First-principles data

Sc4RhCo3 [P4/mmm]
functional: DFT (LDA)
remark: doubtful: it includes the strain energy of another functional's geometry
E_f: -0.57 eV atom⁻¹

SnH3Cl [Cmc21]
functional: r2SCAN+D3(BJ)
E_f: -0.17 eV atom⁻¹

LiGeBiS3 [P3m1]
functional: RPA@r2SCAN
E_f: -0.65 eV atom⁻¹

HfB12 (hafnium dodecaboride) [Fm-3m]
functional: DFT (LDA)
E_f: -0.20 eV atom⁻¹

AuIn2SnBi [P3m1]
functional: DFT-r2SCAN
E_f: -0.04 eV atom⁻¹

Nb4FeIr3 [I4/mmm]
functional: DFT-PBEsol
E_f: -0.36 eV atom⁻¹

BaAg2GeSSe3 [Cm]
functional: SCAN
remark: doubtful: it includes the strain energy of another functional's geometry
E_f: -0.83 eV atom⁻¹

MgCd3Hf4N8 [C2]
functional: DFT-HSE06
E_f: -0.99 eV atom⁻¹

Ba2SrPbTe4 [P2/m]
functional: WC
E_f: -1.43 eV atom⁻¹

Ni2Au2Sn3 [Amm2]
functional: PET-OMat-S (machine-learned potential)
E_f: -0.01 eV atom⁻¹

CsPbGeO3F [P-6m2]
functional: SevenNet-0+D3(BJ) (machine-learned potential)
E_f: -1.62 eV atom⁻¹

CeFe3B2 [P6/mmm]
functional: SOGGA
E_f: -0.44 eV atom⁻¹